| formula | space group | theory | result |
|---|---|---|---|
| Mn₈La₇BaO₂₄ | Pm3̄m | r2SCAN+U | Bader partial charge averaged over Ba sites 1.56 e; Bader partial charge averaged over La sites 2.18 e; Bader partial charge averaged over Mn sites 1.83 e; Bader partial charge averaged over O sites -1.31 e |
| Ag₄Mg₃ | R3̄ | DFT (r2SCAN) | Bader partial charge averaged over Mg sites 1.56 e; Bader partial charge averaged over Ag sites -1.17 e |
| Zn₅Pd₄Mg | P4/mmm | DFT (r2SCAN) | Bader partial charge averaged over Mg sites 1.54 e; Bader partial charge averaged over Pd sites -0.53 e; Bader partial charge averaged over Zn sites 0.12 e |
| CeRbCs₂Cl₆ | Fm3̄m | r2SCAN+U | Bader partial charge averaged over Cs sites 0.92 e; Bader partial charge averaged over Rb sites 0.85 e; Bader partial charge averaged over Ce sites 2.08 e; Bader partial charge averaged over Cl sites -0.80 e |
| CsBeH3 | C2/m | DFT (r2SCAN) | Bader partial charge averaged over Cs sites 0.83 e; Bader partial charge averaged over Be sites 1.63 e; Bader partial charge averaged over H sites -0.82 e |
| NiNd₂BaO₅ | Immm | r2SCAN+U | Bader partial charge averaged over Ba sites 1.56 e; Bader partial charge averaged over Nd sites 2.12 e; Bader partial charge averaged over Ni sites 1.25 e; Bader partial charge averaged over O sites -1.41 e |
| SnRhAuSe₃ | Cmcm | DFT (r2SCAN) | Bader partial charge averaged over Au sites -0.20 e; Bader partial charge averaged over Rh sites 0.36 e; Bader partial charge averaged over Sn sites 1.04 e; Bader partial charge averaged over Se sites -0.40 e |
| Al₅CuSe₈ | P4̄2m | DFT (r2SCAN) | Bader partial charge averaged over Cu sites 0.41 e; Bader partial charge averaged over Al sites 2.21 e; Bader partial charge averaged over Se sites -1.43 e |
| InIrLa₅ | P4/mmm | DFT (r2SCAN) | Bader partial charge averaged over La sites 0.87 e; Bader partial charge averaged over Ir sites -2.44 e; Bader partial charge averaged over In sites -1.90 e |
| ScLi₂Cs₃Br₈ | P3̄m1 | r2SCAN+rVV10 | Bader partial charge averaged over Cs sites 0.86 e; Bader partial charge averaged over Li sites 0.90 e; Bader partial charge averaged over Sc sites 1.93 e; Bader partial charge averaged over Br sites -0.79 e |
| Mg₂BiO₄ | C2/m | DFT (r2SCAN) | Bader partial charge averaged over Bi sites 2.21 e; Bader partial charge averaged over Mg sites 1.75 e; Bader partial charge averaged over O sites -1.42 e |
| Sc₈C₂N₃ | C2/m | DFT (r2SCAN) | Bader partial charge averaged over Sc sites 1.55 e; Bader partial charge averaged over C sites -2.27 e; Bader partial charge averaged over N sites -1.98 e |
| SnNi₄Zr | F4̄3m | DFT (r2SCAN) | Bader partial charge averaged over Zr sites 1.60 e; Bader partial charge averaged over Ni sites -0.43 e; Bader partial charge averaged over Sn sites 0.12 e |
| Li3NiIn2O6 | C2/m | r2SCAN+U | Bader partial charge averaged over Li sites 0.91 e; Bader partial charge averaged over Ni sites 1.41 e; Bader partial charge averaged over In sites 1.88 e; Bader partial charge averaged over O sites -1.32 e |
| Pd₅NaAs₂ | Immm | DFT (r2SCAN) | Bader partial charge averaged over Na sites 0.84 e; Bader partial charge averaged over Pd sites -0.17 e; Bader partial charge averaged over As sites -0.01 e |
| In₃IrY₃Ge₂ | P6̄2m | DFT (r2SCAN) | Bader partial charge averaged over Y sites 1.62 e; Bader partial charge averaged over Ir sites -1.82 e; Bader partial charge averaged over In sites 0.06 e; Bader partial charge averaged over Ge sites -1.61 e |